{"formula": "SnSb2As", "sg": "Pmm2", "xc": "HSE", "density of states within about 0.4 eV of the Fermi level [states/eV per atom]": 0.358}
{"formula": "Ta6W4CuRh", "sg": "I4/mmm", "xc": "r²SCAN", "density of states within about 0.4 eV of the Fermi level [states/eV per atom]": 0.695, "highest zone-centre vibration of the computed cell [cm⁻¹]": 206.7, "energy of mixing from Ta3W2Cu and Ta3W2Rh in the P4/mmm structure [meV/atom]": 4.646}
{"formula": "BaSrMg2Si2", "sg": "P4mm", "xc": "HSE", "density of states within about 0.4 eV of the Fermi level [states/eV per atom]": 0.071}
{"formula": "CdMgSn", "sg": "P4/nmm", "case": "keeping the CdMnSn lattice", "xc": "TASK", "density of states within about 0.4 eV of the Fermi level [states/eV per atom]": 0.331}
{"formula": "Ta2TiAl9", "sg": "Fmmm", "xc": "HSE", "density of states within about 0.4 eV of the Fermi level [states/eV per atom]": 0.213}
{"formula": "SnHg5Se5Te", "sg": "P3m1", "xc": "OFR2", "density of states within about 0.4 eV of the Fermi level [states/eV per atom]": 0.344}
{"formula": "La3Y3Zn3AlIn2", "sg": "Imm2", "xc": "r²SCAN", "density of states within about 0.4 eV of the Fermi level [states/eV per atom]": 0.694}
{"formula": "Ba2Ag6AlGa3", "sg": "P-6m2", "xc": "HSE", "remark": "doubtful", "density of states within about 0.4 eV of the Fermi level [states/eV per atom]": 0.453}
{"formula": "Sc6Au4AlIn", "sg": "I4/mmm", "xc": "AM05", "density of states within about 0.4 eV of the Fermi level [states/eV per atom]": 0.755}
{"formula": "LuWO4", "sg": "P2/c", "case": "(010) biaxial strain, ε = +0.8%", "xc": "BEEF-vdW", "density of states within about 0.4 eV of the Fermi level [states/eV per atom]": 0.488, "energy relative to the unstrained cell [meV/atom]": 1.074, "mean in-plane stress, positive in tension [GPa]": 2.018}
{"formula": "Cd3Sn3Se2Te4", "sg": "C2/m", "xc": "optB86b-vdW", "density of states within about 0.4 eV of the Fermi level [states/eV per atom]": 0.211}
{"formula": "Ca2Cu2AsSb", "sg": "Amm2", "xc": "r²SCAN", "density of states within about 0.4 eV of the Fermi level [states/eV per atom]": 0.219}
{"formula": "VTaNbC3", "sg": "P-3m1", "xc": "GGA-PBEsol", "density of states within about 0.4 eV of the Fermi level [states/eV per atom]": 0.411, "shear modulus (Hill average) [GPa]": 219.4, "Young's modulus (Hill average) [GPa]": 537.0, "elastic constant C11 [GPa]": 601.2, "elastic constant C12 [GPa]": 172.3, "elastic constant C13 [GPa]": 201.2}
{"formula": "TiTaMo3", "sg": "Fmm2", "xc": "GGA-PBEsol", "density of states within about 0.4 eV of the Fermi level [states/eV per atom]": 0.867}
{"formula": "Cu3AsSe4", "sg": "P-43m", "xc": "HSE", "density of states within about 0.4 eV of the Fermi level [states/eV per atom]": 0.201}
{"formula": "LaY2InN", "sg": "P4/mmm", "xc": "r²SCAN", "density of states within about 0.4 eV of the Fermi level [states/eV per atom]": 0.419, "shear modulus (Hill average) [GPa]": 57.70, "Young's modulus (Hill average) [GPa]": 140.6, "highest zone-centre vibration of the computed cell [cm⁻¹]": 369.2, "Poisson's ratio (Hill average)": 0.218, "longitudinal speed of sound in a polycrystal [km/s]": 5.095}